Simulation summary

V3PdCu3Zn in P4mm was studied in GGA-PBE, where its electronic DOS in a window of about ±0.2 eV centered on the Fermi energy equals 0.654 states/eV per atom.
AuCu in Pm-3m was studied in MS2, where its electronic DOS in a window of about ±0.2 eV centered on the Fermi energy equals 0.320 states/eV per atom.
TaWCr₂P₄ in Amm2 (+6.75% shear strain between [100] and [010]) was studied in GGA-PBEsol, where its electronic DOS in a window of about ±0.2 eV centered on the Fermi energy equals 0.452 states/eV per atom, its elastic strain energy equals 37.19 meV per atom and its τ equals 12.94 GPa.
TiSi (titanium monosilicide) in Cmmm (+3% biaxial strain in the (001) plane) was studied in r²SCAN, where its electronic DOS in a window of about ±0.2 eV centered on the Fermi energy equals 0.552 states/eV per atom, its elastic strain energy equals 17.37 meV per atom and its avg. in-plane stress (+ = tension) equals 5.959 GPa.
Within r²SCAN, Ni4Al3Sn in Im-3m is found to have an electronic DOS in a window of about ±0.2 eV centered on the Fermi energy of 0.329 states/eV per atom, a G_Hill of 71.15 GPa, a modulus of elasticity (Hill average) of 187.5 GPa, a C11 of 219.0 GPa, a C12 of 146.9 GPa and a C44 of 111.9 GPa.
Within GGA-PBE, PtPdGeSi in P21/m (+1% biaxial strain in the (100) plane, other dimensions held) is found to have an electronic DOS in a window of about ±0.2 eV centered on the Fermi energy of 0.289 states/eV per atom.
InBN₂ in P3̄m1 was studied in rev-vdW-DF2, where its electronic DOS in a window of about ±0.2 eV centered on the Fermi energy equals 0.181 states/eV per atom.
HfGeSi in Fdd2 was studied in GGA-PBEsol, where its electronic DOS in a window of about ±0.2 eV centered on the Fermi energy equals 0.304 states/eV per atom.
moncheite (platinum ditelluride) (-1.5% biaxial strain in the (10-10) plane) was studied in PBE+SOC, where its electronic DOS in a window of about ±0.2 eV centered on the Fermi energy equals 0.433 states/eV per atom and its average v_F equals 5.180 10⁵ m/s.
Within optB88-vdW, Ba2TaOsO6 in P4/mmm is found to have an electronic DOS in a window of about ±0.2 eV centered on the Fermi energy of 0.414 states/eV per atom.
Within SCAN, Ta2VMoC2 in P3m1 is found to have an electronic DOS in a window of about ±0.2 eV centered on the Fermi energy of 0.417 states/eV per atom.
FeNi in P4/mmm (on the lattice of FePt) was studied in PW91, where its electronic DOS in a window of about ±0.2 eV centered on the Fermi energy equals 0.844 states/eV per atom, its average v_F equals 4.003 10⁵ m/s, its spin polarisation of the electronic states near the Fermi level equals -59.66 % and its maximum atom-resolved spin moment equals 2.895 μB. As measured, unstrained Fe0.5Ni0.5 (alloy, Fm-3m) has an ordered moment of 2.54 μB (single crystal, for Fe, 300 K, disordered, neutron scattering).
PbGe3 in P63mc (on the lattice of SnGe3) was studied in GGA-PBEsol, where its electronic DOS in a window of about ±0.2 eV centered on the Fermi energy equals 0.174 states/eV per atom.
MgNiPBr in Pmm2 was studied in GGA-PBEsol, where its electronic DOS in a window of about ±0.2 eV centered on the Fermi energy equals 0.693 states/eV per atom and its average v_F equals 3.240 10⁵ m/s.
Within r²SCAN, Sn3C2Ge in I-4m2 is found to have an electronic DOS in a window of about ±0.2 eV centered on the Fermi energy of 0.283 states/eV per atom.
VNbCN in P3m1 was studied in GGA-PBE, where its electronic DOS in a window of about ±0.2 eV centered on the Fermi energy equals 0.531 states/eV per atom, its average v_F equals 3.524 10⁵ m/s, its isotropically averaged Drude plasma energy equals 4.360 eV, its free-carrier plasma energy in the ab plane equals 4.360 eV, its intraband plasma frequency ω_p (E ∥ c) equals 4.362 eV and its direction-averaged ρλ equals 10.08 10⁻¹⁶ Ω m².
α-tin monoxide in P4/nmm (-0.8% biaxial strain in the (001) plane) was studied in PBE+D3(BJ), where its electronic DOS in a window of about ±0.2 eV centered on the Fermi energy equals 0.048 states/eV per atom, its elastic strain energy equals 1.433 meV per atom and its avg. in-plane stress (+ = tension) equals -1.355 GPa.
Within AM05, hcp platinum in P6₃/mmc is found to have an electronic DOS in a window of about ±0.2 eV centered on the Fermi energy of 1.983 states/eV per atom and an average v_F of 3.593 10⁵ m/s.
Within GGA-PBE, SnGeSi₃ in R3m (-1% biaxial strain in the (0001) plane) is found to have an electronic DOS in a window of about ±0.2 eV centered on the Fermi energy of 0.055 states/eV per atom, an elastic strain energy of 2.452 meV per atom and an avg. in-plane stress (+ = tension) of -1.600 GPa.
Ni₂PCl in P3m1 was studied in GGA-PBE, where its electronic DOS in a window of about ±0.2 eV centered on the Fermi energy equals 0.925 states/eV per atom, its average v_F equals 1.394 10⁵ m/s, its spin polarisation of the electronic states near the Fermi level equals -49.48 % and its maximum atom-resolved spin moment equals 0.507 μB.
Ta₂NbVSi₄ in Pmmm was studied in GGA-PBE, where its electronic DOS in a window of about ±0.2 eV centered on the Fermi energy equals 0.516 states/eV per atom.
Pd2Ni2GeSi in P-6m2 was studied in DFT-LDA, where its electronic DOS in a window of about ±0.2 eV centered on the Fermi energy equals 0.560 states/eV per atom.
Within PW91, Hf4Si3Ge in P2/m is found to have an electronic DOS in a window of about ±0.2 eV centered on the Fermi energy of 0.445 states/eV per atom.
An ultrathin sheet of TaS₂ (tantalum disulfide) (on the lattice of TaSe2) was studied in GGA-PBE, where its electronic DOS in a window of about ±0.2 eV centered on the Fermi energy equals 0.571 states/eV per atom.